DFT (PBEsol) run on Ag2FeSiS4 in Pc, spins parallel finished: electronic density of states near the Fermi level (within about 0.4 eV) = 0.333 states/eV per atom, spin polarisation in the vicinity of the Fermi level = -90.14 %, largest single-site spin moment (m_max) = 3.129 Bohr magnetons
DFT (r2SCAN) run on tetragonal BiMg5Ga2 in I4/mmm, -0.8% biaxial strain in the (001) plane finished: volume per atom = 21 Å^3/atom
hybrid DFT (HSE06) run on tetragonal TiSc2As3 in I4/mmm finished: electronic density of states near the Fermi level (within about 0.2 eV) = 0.281 states/eV per atom
DFT (PBEsol) run on orthorhombic Ni3Co3GeSi5 in Pmm2, -1.5% biaxial strain in the (001) plane finished: a-axis lattice constant = 2.821 Å, cell length b = 3.297 Å, unit-cell parameter c = 14.34 Å, density = 7.047 g/cm^3, mean NN distance = 2.329 Å, shortest Ge–X distance (X in the first shell) = 2.327 Å